- bare Mo(110), surface Mo atom (bonded to 10 Mo, and to Cl and Si of the adsorbate; 0.1 Å above the adsorbate-free surface's top heavy atom) beside the adsorbed product of the step SiH2Cl* → SiH2* + Cl* (earlier: SiH2Cl2 dissociates at its bond to Cl), coverage 0.89 per nm²: RPBE ΔSCF on r²SCAN+rVV10 geometries (remark: its lab check passed, but had no case like this; the product may have lower forms) Mo 3d5/2 core-electron binding energy (CEBE) from EF on a scale anchored to one measured line 227.85 eV, Mo 3d5/2 BE shift from the substrate signal -0.04 eV